Calculated properties

VN (space group P6̄m2), Ni-for-N substitution, Δμi ≤ 0 and vacancy E_f ≥ 0 as the only bounds on the rich limits, no limits from other compounds
functional: optB86b-vdW on r²SCAN geometries
remark: not checked against measurements
Ni impurity formation energy in the V-rich limit, referenced to bulk Ni: 4.84 eV
Ni impurity formation energy in the N-rich limit, referenced to bulk Ni: 7.58 eV

TiSi₂ (space group Cmcm), Ca-for-Si substitution, most stable of the symmetry-inequivalent sites
functional: optB86b-vdW on r²SCAN geometries
remark: not checked against measurements
heat of solution of calcium (references: bulk Ca and bulk Si): 2.39 eV